First-principles data

- C16H11N5S2 in No. 2: r2SCAN+rVV10 splitting of the top two valence bands 0.05 eV